First-principles data

PBEsol run on monoclinic ZrNbB₂ [C2, #5], N-on-B substitution (N_B) (9-fold site), substituted fraction x = 1/14 finished: DOS within ~0.4 eV of E_F = 0.342 states/eV per atom
r2SCAN+rVV10 run on cubic Sc₃SiC [Pm3̄m, #221], In-on-Si substitution (In_Si), substituted fraction x = 1/7 finished: DOS within ~0.4 eV of E_F = 0.402 states/eV per atom
mBEEF run on AuAgSb [F-43m], neutral Sb vacancy, 24-atom cell finished: DOS within ~0.4 eV of E_F = 0.357 states/eV per atom
optB88-vdW run on tetragonal Pd₅HgSe [P4/mmm, #123] finished: DOS within ~0.4 eV of E_F = 0.388 states/eV per atom
r2SCAN run on monoclinic HfTa₄C₂N₂ [C2/m, #12] finished: DOS within ~0.4 eV of E_F = 0.356 states/eV per atom, excess enthalpy over a mechanical mixture of I4/m HfTa₄N₄ and I4/m HfTa₄C₄ = 8.338 meV per atom
r2SCAN run on trigonal Mg₃Y₃Pt₂Cu [P31m, #157] finished: DOS within ~0.4 eV of E_F = 0.695 states/eV per atom
PBEsol run on orthorhombic Ca₂Pd₄Ge₃Si [C222, #21], La-on-Ca substitution (La_Ca), substituted fraction x = 1/6 finished: DOS within ~0.4 eV of E_F = 0.465 states/eV per atom
BEEF-vdW run on tetragonal IrRh₂Co₅ [I4/mmm, #139] finished: DOS within ~0.4 eV of E_F = 1.410 states/eV per atom, spin polarisation near the Fermi level = -34.96 %, maximum local spin moment = 1.912 μB
PBEsol run on IrO2 [Pa-3], H substituting for O, 12.5% H finished: DOS within ~0.4 eV of E_F = 0.504 states/eV per atom
BEEF-vdW run on orthorhombic USeTe [Pnma, #62], neutral U monovacancy (V_U), supercell size: 24 atoms finished: DOS within ~0.4 eV of E_F = 1.456 states/eV per atom, spin polarisation near the Fermi level = 80.67 %, total magnetization of the cell = 11.14 μB, maximum local spin moment = 1.911 μB
HSE06 run on monoclinic Ca₂Pt₂In [C2/c, #15] finished: DOS within ~0.4 eV of E_F = 0.304 states/eV per atom
r2SCAN run on hexagonal Sc₆MnAs₂ [P6̄2m, #189], neutral H interstitial (Hᵢ), supercell size: 27 atoms finished: DOS within ~0.4 eV of E_F = 0.803 states/eV per atom
HSE06 run on monoclinic GeSi₁₃C₂ [Cm, #8], neutral O interstitial (Oᵢ), supercell size: 32 atoms finished: DOS within ~0.4 eV of E_F = 0.039 states/eV per atom
r2SCAN+rVV10 run on monoclinic SrHg₂InSb [C2/m, #12] finished: DOS within ~0.4 eV of E_F = 0.256 states/eV per atom
v2-sregTM run on tetragonal Sr₂Au₃Ga₄Bi [P4̄m2, #115], neutral Ga monovacancy (V_Ga) (site 2 of 3), supercell size: 30 atoms finished: DOS within ~0.4 eV of E_F = 0.422 states/eV per atom
HSE06 run on tetragonal ZrCuGe [P4/nmm, #129], Pt-on-Cu substitution (Pt_Cu), substituted fraction x = 1/8 finished: DOS within ~0.4 eV of E_F = 0.319 states/eV per atom
MVS run on TaSn2S3TeSe2 [Cm] (remark: doubtful: the average over energy may be far from the value at the Fermi level itself, and can even change the other way) finished: DOS within ~0.4 eV of E_F = 0.318 states/eV per atom
SCAN run on 2H-NbSe₂ [P6₃/mmc, #194], neutral Nb monovacancy (V_Nb), supercell size: 24 atoms finished: DOS within ~0.4 eV of E_F = 0.573 states/eV per atom
HSE06 run on monoclinic Sr₃MgAg₈ [Cm, #8] finished: DOS within ~0.4 eV of E_F = 0.432 states/eV per atom
WC run on tetragonal Ca₈Bi₅S [I4̄, #82] finished: DOS within ~0.4 eV of E_F = 0.411 states/eV per atom
LDA run on CaPtAs [I41md], Si substituting for As (site 1 of 3), 16.7% Si finished: DOS within ~0.4 eV of E_F = 0.431 states/eV per atom
r2SCAN run on cubic HfFePtAl [F4̄3m, #216] finished: DOS within ~0.4 eV of E_F = 0.534 states/eV per atom, spin polarisation near the Fermi level = 9.81 %, maximum local spin moment = 1.381 μB
HISS run on tetragonal Fe₅B₂Si [I4/mcm, #140], Mg-on-Si substitution (Mg_Si), substituted fraction x = 1/4 (remark: doubtful: the cells may be in different spin or electronic states, so their differences needn't come from the stated change) finished: DOS within ~0.4 eV of E_F = 0.217 states/eV per atom, spin polarisation near the Fermi level = -14.93 %, total magnetization of the cell = 51.33 μB, maximum local spin moment = 2.930 μB
vdW-DF run on FeAl [Pm-3m], Hg substituting for Al, 25% Hg finished: DOS within ~0.4 eV of E_F = 1.291 states/eV per atom, spin polarisation near the Fermi level = -62.93 %, total magnetization of the cell = 7.859 μB, maximum local spin moment = 2.030 μB